First-principles data

When rhombohedral lithium erbium yttrium selenide (Li4ErY3Se8) (No. 166) is calculated with r²SCAN shifted to the HSE06 gap, the refractive index at 589 nm (across c) is 2.67 and the refractive index at 589 nm (along c) is 2.53.

When tetragonal niobium iridium indium antimonide (Nb2Ir2InSb) (No. 122) is calculated with r²SCAN shifted to the HSE06 gap, the refractive index at 589 nm (across c) is 5.76 and the refractive index at 589 nm (along c) is 6.02.

When rhombohedral silver lead magnesium chloride (Ag2PbMgCl6) (No. 146) is calculated with r²SCAN+rVV10 shifted to the HSE06 gap, the refractive index at 589 nm (across c) is 1.98 and the refractive index at 589 nm (along c) is 1.95.

When monoclinic cesium thallium silver chloride (CsTlAgCl3) (No. 11) is calculated with r²SCAN+rVV10 shifted to the HSE06 gap, the refractive index at 589 nm (at 25° from a) is 1.82, the refractive index at 589 nm (along b) is 1.85 and the refractive index at 589 nm (at 36° from c) is 1.85.

When rhombohedral rubidium yttrium titanium selenide (Rb3Y3TiSe8) (No. 166) is calculated with r²SCAN+rVV10 shifted to the HSE06 gap, the refractive index at 589 nm (across c) is 2.85 and the refractive index at 589 nm (along c) is 2.53.

When orthorhombic barium cerium copper selenide (BaCeCuSe3) (No. 63) is calculated with r²SCAN+rVV10 shifted to the HSE06 gap, the refractive index at 589 nm (along a) is 2.51, the refractive index at 589 nm (along b) is 2.42 and the refractive index at 589 nm (along c) is 2.52.

When trigonal actinium palladium iridium oxide (AcPdIrO6) (No. 163) is calculated with r²SCAN shifted to the HSE06 gap, the refractive index at 589 nm (across c) is 3.63 and the refractive index at 589 nm (along c) is 4.33.

When triclinic C11H16ClNO2 (No. 2) is calculated with r²SCAN+rVV10 shifted to the HSE06 gap, the refractive index at 589 nm (at 31° from c) is 1.59, the refractive index at 589 nm (at 25° from a) is 1.74 and the refractive index at 589 nm (at 45° from b) is 1.83.

When orthorhombic Mn2(AsO4)(OH) (No. 58) is calculated with r²SCAN+U shifted to the HSE06 gap, the refractive index at 589 nm (along a) is 1.74, the refractive index at 589 nm (along b) is 1.76 and the refractive index at 589 nm (along c) is 1.75. In experiments on it, the refractive index is 1.715 (eveite, at 589 nm, orthorhombic crystal).

We ran r²SCAN+rVV10 shifted to the HSE06 gap on BaZnSe2 (P42/m) and found that its refractive index at 589 nm (across c) is 2.24 and its refractive index at 589 nm (along c) is 2.26.

We ran r²SCAN+rVV10 shifted to the HSE06 gap on monoclinic KLi2(OH)3 (No. 11) and found that its refractive index at 589 nm (along b) is 1.53, its refractive index at 589 nm (perpendicular to the ab plane) is 1.56 and its refractive index at 589 nm (along a) is 1.56.

When orthorhombic cesium lanthanum zinc selenide (CsLaZnSe3) (No. 63) is calculated with r²SCAN+rVV10 shifted to the HSE06 gap, the refractive index at 589 nm (along a) is 2.44, the refractive index at 589 nm (along b) is 2.30 and the refractive index at 589 nm (along c) is 2.45.